With DFT (r2SCAN), we obtain for Ca2Ni6CuAg3 in Imm2 an average DOS within approximately ±0.4 eV of the Fermi level of 0.985 states/eV per atom and a mixing enthalpy with respect to P6/mmm CaNi3Cu2 and P6/mmm CaNi3Ag2 of 10.41 meV/atom.
Calculations on a neutral vanadium vacancy (next to 8 V) in MoV3 in #225 (32-atom cell) with DFT (r2SCAN) yield an average DOS within approximately ±0.4 eV of the Fermi level of 1.314 states/eV per atom.
With MVS, we obtain for a Sb dopant on a Sn site (site 3 of 3) in Sn5Te7 in #164 (20% Sb) an average DOS within approximately ±0.4 eV of the Fermi level of 0.410 states/eV per atom.
With BLYP, we obtain for HgSbP in P3m1 an average DOS within approximately ±0.4 eV of the Fermi level of 0.299 states/eV per atom.
Calculations on the (100) ZnY3N surface in #63 (3.5 Å film) with DFT (PBEsol) yield an average DOS within approximately ±0.4 eV of the Fermi level of 0.933 states/eV per atom.
With DFT (r2SCAN), we obtain for Zr3Sc2N4 in #164 an average DOS within approximately ±0.4 eV of the Fermi level of 0.337 states/eV per atom.
With hybrid DFT (HSE06), we obtain for a Ge dopant on a Sb site (6-fold site) in super-Cmcm InSb (1 in 12) (remark: doubtful) an average DOS within approximately ±0.4 eV of the Fermi level of 0.300 states/eV per atom.
Calculations on a Zn dopant on a Mg site in Pd9HfMg2 in #123 (1 in 4) with optB86b-vdW yield an average DOS within approximately ±0.4 eV of the Fermi level of 0.791 states/eV per atom.
With r²SCAN+SOC, we obtain for an Au dopant on an Al site in Heusler AlCu2Ti (1 in 8) an average DOS within approximately ±0.4 eV of the Fermi level of 0.364 states/eV per atom.
Calculations on W6NbTa in #65 with r²SCAN+D3(BJ)-ATM yield an average DOS within approximately ±0.4 eV of the Fermi level of 0.393 states/eV per atom.
With BEEF-vdW, we obtain for a neutral Cu vacancy (site 3 of 3) in Cu6Ni6La in #12 (26-atom cell) an average DOS within approximately ±0.4 eV of the Fermi level of 0.847 states/eV per atom.
Calculations on 1T-VTe2 in #164 with r²SCAN+D3(BJ) yield an average DOS within approximately ±0.4 eV of the Fermi level of 0.711 states/eV per atom, a spin polarization near the Fermi level of 71.53 % and a largest local spin magnetic moment μ_spin of 1.649 μ_B.
Calculations on a Mo dopant on a Sc site in AlB2-type ScB2 (1 in 18) with MS1 yield an average DOS within approximately ±0.4 eV of the Fermi level of 0.248 states/eV per atom.
Calculations on a neutral Mg vacancy in CuY2Mg2 in #15 (30-atom cell) with HISS yield an average DOS within approximately ±0.4 eV of the Fermi level of 0.630 states/eV per atom.
Calculations on a Cd dopant on a Zn site (8-fold site) in SnZn2Pd4Ge in #123 (1 in 8) with DFT (PBEsol) yield an average DOS within approximately ±0.4 eV of the Fermi level of 0.381 states/eV per atom.
Calculations on CoGdC in #131 with hybrid DFT (HSE06) yield an average DOS within approximately ±0.4 eV of the Fermi level of 0.321 states/eV per atom, a spin polarization near the Fermi level of -37.22 % and a largest local spin magnetic moment μ_spin of 6.972 μ_B.